Simulation summary

At the r²SCAN+rVV10 with HSE06 band edges level, monoclinic HgCdO$_2$(11-1) with a triclinic HfZrO$_4$(101) [baddeleyite (-101)] overlayer shows a valence band offset (HfZrO$_4$ relative to HgCdO$_2$) of -0.44 eV and a conduction band offset (HfZrO$_4$ relative to HgCdO$_2$) of 3.08 eV.
According to r²SCAN+rVV10 with HSE06 band edges, F-43m GaAs(100) on F-43m ZnSe(100), fit 2 has a valence band offset (GaAs relative to ZnSe) of 0.61 eV. Experiment gives the interface of GaAs with ZnSe a valence band offset of 0.96 eV (in size, varies up to 0.15 eV with processing).
At the r²SCAN+rVV10 with HSE06 band edges level, orthorhombic Sr$_3$P$_4$(100) with a hexagonal InGaO$_3$(0001) overlayer shows a valence band offset (InGaO$_3$ relative to Sr$_3$P$_4$) of -3.06 eV and a conduction band offset (InGaO$_3$ relative to Sr$_3$P$_4$) of -1.26 eV.
According to r²SCAN+rVV10 with HSE06 band edges, hexagonal GaN(11-20) with a rock-salt TmN(100) overlayer (remark: 4f levels left out) has a valence band offset (TmN relative to GaN) of 1.30 eV and a conduction band offset (TmN relative to GaN) of -0.97 eV.
According to r²SCAN+rVV10 with HSE06 band edges, β-YSF(10-10) with a tetragonal Ba$_2$ZrO$_4$(001) overlayer has a valence band offset (Ba$_2$ZrO$_4$ relative to YSF) of 0.47 eV and a conduction band offset (Ba$_2$ZrO$_4$ relative to YSF) of 1.55 eV.
According to r²SCAN+rVV10 with HSE06 band edges, tetragonal MgF$_2$(100) with a cubic CaSe(100) overlayer has a valence band offset (CaSe relative to MgF$_2$) of 6.18 eV and a conduction band offset (CaSe relative to MgF$_2$) of -0.61 eV.
According to r²SCAN+rVV10, tetragonal CuInSe$_2$(110) with a tetragonal AlInP$_2$(100) [zincblende (110)] overlayer (remark: not checked against measurements) has a valence band offset (AlInP$_2$ relative to CuInSe$_2$) of -0.65 eV and a conduction band offset (AlInP$_2$ relative to CuInSe$_2$) of 1.14 eV.
According to r²SCAN+rVV10 with dielectric-dependent hybrid r²SCAN band edges, P-4m2 InGaP2(100) [zincblende (110)] on F-43m CuBr(110) (remark: not checked against measurements) has a valence band offset (InGaP$_2$ relative to CuBr) of 0.47 eV and a conduction band offset (InGaP$_2$ relative to CuBr) of -0.31 eV.
At the r²SCAN+rVV10 with HSE06 band edges level, emplectite BiCuS$_2$(001) with a sulvanite-type Cu$_3$TaTe$_4$(100) overlayer shows a valence band offset (Cu$_3$TaTe$_4$ relative to BiCuS$_2$) of 1.00 eV and a conduction band offset (Cu$_3$TaTe$_4$ relative to BiCuS$_2$) of 1.43 eV.
According to r²SCAN+rVV10 with HSE06 band edges, I4/mmm Ca4Bi2O(001) on P63/mmc BaAgSb(10-10) has a valence band offset (Ca$_4$Bi$_2$O relative to BaAgSb) of -0.89 eV and a conduction band offset (Ca$_4$Bi$_2$O relative to BaAgSb) of -0.32 eV.
At the r²SCAN+rVV10 with dielectric-dependent hybrid r²SCAN band edges level, tetragonal MgSiAs$_2$(001) with a tetragonal AlInAs$_2$(001) [zincblende (100)] overlayer, coincidence cell 2 (remark: not checked against measurements) shows a valence band offset (AlInAs$_2$ relative to MgSiAs$_2$) of 0.16 eV and a conduction band offset (AlInAs$_2$ relative to MgSiAs$_2$) of -0.23 eV.
According to r²SCAN+rVV10 with HSE06 band edges, P42/nmc HfO2(100) on P21/c La2SiO5(100) has a valence band offset (HfO$_2$ relative to La$_2$SiO$_5$) of -0.26 eV and a conduction band offset (HfO$_2$ relative to La$_2$SiO$_5$) of -0.20 eV.
At the r²SCAN+rVV10 with dielectric-dependent hybrid r²SCAN band edges level, chalcopyrite CuAlTe$_2$(110) with a cubic InP(110) overlayer, coincidence cell 3 (remark: this method missed its lab check) shows a valence band offset (InP relative to CuAlTe$_2$) of -0.41 eV and a conduction band offset (InP relative to CuAlTe$_2$) of -1.11 eV.
At the r²SCAN+rVV10 with HSE06 band edges level, tetragonal Cu$_2$S(101) with a cubic CdS(110) overlayer shows a valence band offset (CdS relative to Cu$_2$S) of -1.03 eV and a conduction band offset (CdS relative to Cu$_2$S) of -0.24 eV. Experiment gives the interface of CdS with Cu2S a conduction band offset of 0.35 eV (Cu2S's edge is the higher, approximate, single crystal CdS).
At the r²SCAN+rVV10 with HSE06 band edges level, cubic GeTe(110) with a tetragonal HfO$_2$(100) overlayer shows a valence band offset (HfO$_2$ relative to GeTe) of -3.82 eV and a conduction band offset (HfO$_2$ relative to GeTe) of 2.20 eV.
At the r²SCAN+rVV10 with HSE06 band edges level, orthorhombic Ca$_3$SiO(100) with a cubic Si(110) overlayer shows a valence band offset (Si relative to Ca$_3$SiO) of -0.78 eV and a conduction band offset (Si relative to Ca$_3$SiO) of -0.21 eV.
At the r²SCAN+rVV10 with HSE06 band edges level, anti-PbCl2-type Cs$_2$S(001) with a rhombohedral Ba$_2$PCl(10-11) overlayer shows a valence band offset (Ba$_2$PCl relative to Cs$_2$S) of 0.72 eV and a conduction band offset (Ba$_2$PCl relative to Cs$_2$S) of -0.68 eV.
According to r²SCAN+rVV10, tetragonal InGaSb$_2$(100) [zincblende (110)] with a zinc-blende ZnTe(110) overlayer, coincidence cell 3 (remark: this method missed its lab check) has a valence band offset (ZnTe relative to InGaSb$_2$) of -0.69 eV and a conduction band offset (ZnTe relative to InGaSb$_2$) of 1.04 eV.
At the r²SCAN+rVV10 with dielectric-dependent hybrid r²SCAN band edges level, tetragonal CdZnTe$_2$(001) [zincblende (100)] with a chalcopyrite AgInTe$_2$(001) overlayer, coincidence cell 4 (remark: not checked against measurements) shows a valence band offset (AgInTe$_2$ relative to CdZnTe$_2$) of 0.34 eV and a conduction band offset (AgInTe$_2$ relative to CdZnTe$_2$) of -0.55 eV.
According to r²SCAN+rVV10 with HSE06 band edges, tetragonal SnO$_2$(110) with a cubic AlP(110) overlayer has a valence band offset (AlP relative to SnO$_2$) of 1.91 eV and a conduction band offset (AlP relative to SnO$_2$) of 1.32 eV.
According to r²SCAN+rVV10 with HSE06 band edges, defect chalcopyrite ZnAl$_2$Te$_4$(100) with an orthorhombic SrHfO$_3$(010) overlayer has a valence band offset (SrHfO$_3$ relative to ZnAl$_2$Te$_4$) of -0.69 eV and a conduction band offset (SrHfO$_3$ relative to ZnAl$_2$Te$_4$) of 2.86 eV.
According to r²SCAN+rVV10 with HSE06 band edges, tetragonal Nd$_2$O$_2$Te(101) with a hexagonal CdS(10-10) overlayer (remark: 4f levels left out) has a valence band offset (CdS relative to Nd$_2$O$_2$Te) of -1.62 eV and a conduction band offset (CdS relative to Nd$_2$O$_2$Te) of -1.60 eV.
At the r²SCAN+rVV10 with HSE06 band edges level, rhombohedral Ba$_2$BiSbO$_6$(11-20) with a trigonal Te(10-10) overlayer shows a valence band offset (Te relative to Ba$_2$BiSbO$_6$) of 1.24 eV and a conduction band offset (Te relative to Ba$_2$BiSbO$_6$) of -1.05 eV.
At the r²SCAN+rVV10 with HSE06 band edges level, tetragonal RbN$_3$(100) with a rhombohedral YOF(0001) overlayer shows a valence band offset (YOF relative to RbN$_3$) of -1.11 eV and a conduction band offset (YOF relative to RbN$_3$) of -0.01 eV.
According to r²SCAN+rVV10 with HSE06 band edges, rhombohedral LaCuO$_2$(01-12) with a hexagonal BeO(10-10) overlayer has a valence band offset (BeO relative to LaCuO$_2$) of -2.52 eV and a conduction band offset (BeO relative to LaCuO$_2$) of 3.26 eV.
At the r²SCAN+rVV10 with HSE06 band edges level, cubic Rb$_2$PbCl$_6$(100) with a sillenite Bi$_{12}$GeO$_{20}$(100) overlayer shows a valence band offset (Bi$_{12}$GeO$_{20}$ relative to Rb$_2$PbCl$_6$) of 1.04 eV.
According to r²SCAN+rVV10 with HSE06 band edges, rhombohedral RbLuSe$_2$(10-14) with an orthorhombic FeP$_2$(001) overlayer has a valence band offset (FeP$_2$ relative to RbLuSe$_2$) of 0.58 eV and a conduction band offset (FeP$_2$ relative to RbLuSe$_2$) of -0.46 eV.
At the r²SCAN+rVV10 with HSE06 band edges level, tetragonal TeO$_2$(101) with a cubic ErAuSn(100) overlayer (remark: 4f levels left out) shows a valence band offset (ErAuSn relative to TeO$_2$) of 2.41 eV and a conduction band offset (ErAuSn relative to TeO$_2$) of -1.69 eV.
According to r²SCAN+rVV10 with HSE06 band edges, monoclinic Gd$_3$BiO$_3$(001) with a SiO$_2$(110) [I-42d] overlayer (remark: 4f levels left out) has a valence band offset (SiO$_2$ relative to Gd$_3$BiO$_3$) of -6.12 eV and a conduction band offset (SiO$_2$ relative to Gd$_3$BiO$_3$) of 1.09 eV.
According to r²SCAN+rVV10 with HSE06 band edges, orthorhombic Ta$_3$N$_5$(001) with an orthorhombic RuP$_2$(010) overlayer has a valence band offset (RuP$_2$ relative to Ta$_3$N$_5$) of 0.95 eV and a conduction band offset (RuP$_2$ relative to Ta$_3$N$_5$) of -0.24 eV.
According to r²SCAN+rVV10 with HSE06 band edges, ferroelectric orthorhombic HfO$_2$(110) with a cubic In$_2$O$_3$(110) overlayer has a valence band offset (In$_2$O$_3$ relative to HfO$_2$) of -0.23 eV and a conduction band offset (In$_2$O$_3$ relative to HfO$_2$) of -3.67 eV.
At the r²SCAN+rVV10 with dielectric-dependent hybrid r²SCAN band edges level, cubic InSb(110) with a tetragonal HgCdTe$_2$(100) [zincblende (110)] overlayer, coincidence cell 2 (remark: not checked against measurements) shows a valence band offset (HgCdTe$_2$ relative to InSb) of -0.52 eV and a conduction band offset (HgCdTe$_2$ relative to InSb) of -0.08 eV.